Computed values

crystal & space group & system & functional & remark & result \\
\hline
orthorhombic CaAuZnGa2 & Imm2 & neutral antisite Au on the Ga sublattice (4-fold site), periodic cell with 25 atoms & HSE06 hybrid DFT & - & density of states within about 0.4 eV of the Fermi level 0.339 states/eV per atom \\
tetragonal Y4Rh3Bi8 & P-4m2 & - & GGA-PBEsol & - & density of states within about 0.4 eV of the Fermi level 0.617 states/eV per atom \\
MnRuFeAl & R3m & neutral Fe vacancy, 32-atom cell & r2SCAN meta-GGA & doubtful & density of states within about 0.4 eV of the Fermi level 0.693 states/eV per atom; spin polarisation near the Fermi level -2.22 %; net spin moment of the cell 0.895 μB; largest spin moment on one atom 3.172 μB \\
NpB12 & Fm-3m & - & GGA-PBEsol & doubtful & density of states within about 0.4 eV of the Fermi level 0.393 states/eV per atom \\